DFT results

glassy Ti–Ge–Al–Te–O (8.4 at.% Ti, 4.4 at.% Ge, 1.7 at.% Al, 19.2 at.% Te and 66.4 at.% O); r²SCAN+rVV10 (remark: a learned potential made the glass); mass density 4.865 g/cm^3; Young's modulus of elasticity 55.0 GPa; mean cationic coordination number ⟨CN⟩ 4.31; mean bond distance 1.907 Å; formation energy -1.81 eV per atom
glassy Al–Zn–O (33.3 at.% Al, 8.3 at.% Zn and 58.3 at.% O); r²SCAN+rVV10 (remark: a learned potential made the glass); mass density 3.519 g/cm^3; Young's modulus of elasticity 139 GPa; mean cationic coordination number ⟨CN⟩ 4.44; mean bond distance 1.836 Å; formation energy -2.94 eV per atom
amorphous In92W8 oxide; r2SCAN (remark: a learned potential made the glass); static dielectric constant ε0 17.9
amorphous Si84Al16 oxynitride with 51% N; r²SCAN with HSE06's shift (remark: a learned potential made the glass); calculated optical band gap Eg from the Tauc plot 5.48 eV; refractive index at 633 nm 1.795
amorphous Co70B20Si10; r2SCAN (remark: a learned potential made the glass); mass density 7.882 g/cm^3; mean coordination number ⟨r⟩ 12.0; mean bond distance 2.397 Å; formation energy -0.0544 eV per atom
glassy GeSbSe (atomic ratio Ge:Sb:Se = 32:12:56); r²SCAN+rVV10 (remark: a learned potential made the glass); mass density 4.795 g/cm^3; Young's modulus of elasticity 22.7 GPa; mean coordination number ⟨r⟩ 2.77; mean bond distance 2.496 Å; formation energy -0.162 eV per atom
glassy In–Sn–Si–O (22.2 at.% In, 8.9 at.% Sn, 5.9 at.% Si and 63 at.% O); r²SCAN with HSE06's shift (remark: a learned potential made the glass); refractive index at 633 nm 1.993
glassy GeAsTe (atomic ratio Ge:As:Te = 48:20:32); r²SCAN with HSE06's shift (remark: a learned potential made the glass); refractive index at 1550 nm 4.633
amorphous Ti82Nb18 oxide; r²SCAN with HSE06's shift (remark: a learned potential made the glass); calculated optical band gap Eg from the Tauc plot 3.93 eV; refractive index at 633 nm 2.429
amorphous As42Se58; r²SCAN with HSE06's shift (remark: a learned potential made the glass; this method failed a lab check: Tauc gap, between like materials); calculated optical band gap Eg from the Tauc plot 1.60 eV
amorphous Si54B21Sr15Ti10 oxide; r²SCAN with HSE06's shift (remark: a learned potential made the glass); calculated optical band gap Eg from the Tauc plot 4.62 eV; refractive index at 633 nm 1.595
glassy Hf–Ge–O (31 at.% Hf, 2.3 at.% Ge and 66.7 at.% O); r2SCAN (remark: a learned potential made the glass); static dielectric constant ε0 17.8
glassy In–Zn–Zr–Sn–O (20.9 at.% In, 10 at.% Zn, 5.2 at.% Zr, 4 at.% Sn and 59.8 at.% O); r²SCAN+rVV10 (remark: a learned potential made the glass); mass density 6.421 g/cm^3; Young's modulus of elasticity 115 GPa; mean cationic coordination number ⟨CN⟩ 5.48; mean bond distance 2.118 Å; formation energy -2.02 eV per atom
amorphous Si61B39 oxynitride with 23% N; r²SCAN with HSE06's shift (remark: a learned potential made the glass); calculated optical band gap Eg from the Tauc plot 5.45 eV; refractive index at 633 nm 1.565
glassy Al–In–Zn–Sn–O (13.1 at.% Al, 11 at.% In, 10.6 at.% Zn, 6.1 at.% Sn and 59.1 at.% O); r²SCAN+rVV10 (remark: a learned potential made the glass); mass density 5.356 g/cm^3; Young's modulus of elasticity 114 GPa; mean cationic coordination number ⟨CN⟩ 4.84; mean bond distance 1.995 Å; formation energy -2.19 eV per atom
glassy Ta–Mg–Ti–Hf–O (13.4 at.% Ta, 10 at.% Mg, 9 at.% Ti, 2.1 at.% Hf and 65.6 at.% O); r²SCAN+rVV10 (remark: a learned potential made the glass); mass density 6.120 g/cm^3; Young's modulus of elasticity 114 GPa; mean cationic coordination number ⟨CN⟩ 5.57; mean bond distance 1.996 Å; formation energy -3.15 eV per atom
glassy GeSiSe (atomic ratio Ge:Si:Se = 50:8:42); r2SCAN (remark: a learned potential made the glass); static dielectric constant ε0 20.8
amorphous Nb51Ti49 oxide; r²SCAN with HSE06's shift (remark: a learned potential made the glass); calculated optical band gap Eg from the Tauc plot 4.08 eV; refractive index at 633 nm 2.304
amorphous Ge31Ga22Te47; r²SCAN+rVV10 (remark: a learned potential made the glass); mass density 5.356 g/cm^3; Young's modulus of elasticity 34.2 GPa; mean coordination number ⟨r⟩ 3.28; mean bond distance 2.634 Å; formation energy -0.0862 eV per atom
glassy In–Zn–Mg–Ga–O (24.3 at.% In, 8.7 at.% Zn, 8.2 at.% Mg, 2.2 at.% Ga and 56.6 at.% O); r²SCAN with HSE06's shift (remark: a learned potential made the glass); refractive index at 633 nm 2.050
glassy Al–Zr–Ba–O (21 at.% Al, 13 at.% Zr, 4.2 at.% Ba and 61.8 at.% O); r2SCAN (remark: a learned potential made the glass); static dielectric constant ε0 13.8
glassy Al–B–Si–Zn–O (16 at.% Al, 12.5 at.% B, 7.8 at.% Si, 2.7 at.% Zn and 61 at.% O); r²SCAN with HSE06's shift (remark: a learned potential made the glass); calculated optical band gap Eg from the Tauc plot 5.99 eV; refractive index at 633 nm 1.569
amorphous Si65B20Mg15 oxynitride with 32% N; r2SCAN (remark: a learned potential made the glass); static dielectric constant ε0 6.03
amorphous Si10Te90 oxide; r2SCAN (remark: a learned potential made the glass); static dielectric constant ε0 23.2